DFT results

When a substitutional S impurity at the Br site (4-fold site) in RbCu2Br3 [Cmcm] (substitution level 1/12) is calculated with DFT (PBEsol), the ΔE_sub is 0.38 eV.
We ran r2SCAN+rVV10 on a substitutional Zr impurity at the Pb site (6-fold site) in tetragonal lead(II,IV) oxide (substitution level 1/12) and found that its ΔE_sub is -7.57 eV.
When Al substituting for Ta in TaSi2 [P3112] (1 in 9) is calculated with DFT (PBEsol), the ΔE_sub is 3.01 eV.
When a substitutional Pt impurity at the Ni site in TiCoNiCu [F-43m] (substitution level 1/8) is calculated with r2SCAN meta-GGA, the ΔE_sub is -0.78 eV.
When a substitutional Pd impurity at the Ir site in Cs2KIrBr6 [Fm-3m] (substitution level 1/4) is calculated with PET-OMat-S (machine-learned potential), the ΔE_sub is 0.05 eV.
We ran HSE06 hybrid DFT on a substitutional Si impurity at the Cu site in L10 AuCu (substitution level 1/16) and found that its ΔE_sub is 0.54 eV.
We ran r2SCAN+rVV10 on a substitutional Co impurity at the Nb site in double perovskite strontium aluminum niobate (substitution level 1/4) and found that its ΔE_sub is 9.00 eV.
We ran r2SCAN meta-GGA on a substitutional Ta impurity at the Co site in CsCl-type cobalt monosilicide [Pm-3m] (substitution level 1/16) (remark: doubtful) and found that its ΔE_sub is 1.63 eV.
We ran SevenNet-l3i5+D3(BJ) (machine-learned potential) on a substitutional In impurity at the Cd site (next to 2 S and 2 Se) in Cd3ZnS3Se [Amm2] (substitution level 1/12) and found that its ΔE_sub is -0.14 eV.
We ran mBEEF on a substitutional Ti impurity at the Ca site in cubic calcium metasilicate perovskite [Pm-3m] (substitution level 1/8) and found that its ΔE_sub is 3.68 eV.
When a substitutional Sb impurity at the Ta site (site 1 of 2) in Ta2WMoS8 [P3m1] (substitution level 1/6) is calculated with HSE06 hybrid DFT (remark: doubtful: it includes the strain energy of another functional's geometry), the ΔE_sub is 5.50 eV.
When a substitutional Al impurity at the Pb site (site 3 of 5) in Pb5CdSe3Te3 [Pmm2] (substitution level 1/10) is calculated with PET-MAD-S 1.6 (machine-learned potential), the ΔE_sub is 0.37 eV.
When a substitutional S impurity at the Cl site in Rb4AuI2Cl [P2/m] (substitution level 1/4) is calculated with r2SCAN+D3(BJ)-ATM, the ΔE_sub is 3.30 eV.
When a substitutional Ga impurity at the Al site (15-fold site) in Fe3Al2Si3 [P-1] (substitution level 1/8) is calculated with HSE06 hybrid DFT, the ΔE_sub is 0.56 eV.
When a substitutional Cr impurity at the Ta site in TaAu4 [C2/m] (substitution level 1/6) is calculated with PET-OMat-S (machine-learned potential), the ΔE_sub is -0.32 eV.
When a substitutional As impurity at the Si site in V5MnSi2 [P-4m2] (substitution level 1/8) is calculated with PET-OMat-S (machine-learned potential), the ΔE_sub is 0.20 eV.
When a substitutional Cl impurity at the O site (site 1 of 3) in Sr2CoReO6 [P21/c] (substitution level 1/24) is calculated with r2SCAN+rVV10 (remark: not the ground state; doubtful: it includes the strain energy of another functional's geometry), the ΔE_sub is 2.86 eV.
When Y substituting for Ba (next to 5 Ba and 4 Ga) in Ba4AuGa [P4/mmm] (1 in 16) is calculated with r2SCAN+SOC, the ΔE_sub is 0.11 eV.
When a substitutional Rh impurity at the Sn site in CZTSe [I-42m] (substitution level 1/4) is calculated with DFT (PBEsol), the ΔE_sub is 1.37 eV.
We ran WC on a substitutional Ni impurity at the Rh site in CaAgRhH6 [F-43m] (substitution level 1/4) (remark: doubtful: it includes the strain energy of another functional's geometry) and found that its ΔE_sub is 1.79 eV.
When a substitutional Ca impurity at the La site in La2ZnGe [Fm-3m] (substitution level 1/16) is calculated with DFT (PBEsol), the ΔE_sub is 0.17 eV.
When a substitutional Al impurity at the Sn site (site 1 of 3) in Bi2Sn3As6 [Cm] (substitution level 1/9) is calculated with DFT-LDA (remark: doubtful: it includes the strain energy of another functional's geometry), the ΔE_sub is -0.18 eV.
We ran r2SCAN+D3(BJ)-ATM on C substituting for N (next to 1 Mg and 3 Sc) in MgSc6SnN8 [P-42m] (1 in 16) (remark: doubtful: it includes the strain energy of another functional's geometry) and found that its ΔE_sub is 4.51 eV.
We ran DFT (PBEsol) on a substitutional Ta impurity at the vanadium site (site 1 of 3) in V5Ni [C2/m] (substitution level 1/20) and found that its ΔE_sub is 0.23 eV.